Computed values

| formula | space group | case | functional | remark | formation energy [eV per atom] |
|---|---|---|---|---|---|
| Cu2 Ga2 Hf1 Zr1 | P-3m1, No. 164 | superlattice, 1/1 stacking | DFT-LDA | - | -0.45 |
| Au2 Hf1 Ni2 Si4 Zr1 | P-4m2, No. 115 | superlattice, 2/2 stacking | r2SCAN meta-GGA | - | -0.49 |
| ScTiRuCo | P4mm | - | r2SCAN meta-GGA | - | -0.58 |
| Ni4 Ti1 Zr1 | Cmmm, No. 65 | - | TM | doubtful: it includes the strain energy of another functional's geometry | -0.32 |
| PdAg4 | Immm | - | r2SCAN meta-GGA | - | -0.05 |
| Nb1 Ni2 | Immm, No. 71 | - | WC | doubtful: it includes the strain energy of another functional's geometry | -0.27 |
| In1 Pt5 | Cmmm, No. 65 | - | MS-PBEl | doubtful: it includes the strain energy of another functional's geometry | -0.23 |
| Ni1 Pt2 Ta1 | I4/mmm, No. 139 | - | r2SCAN+rVV10 | - | -0.69 |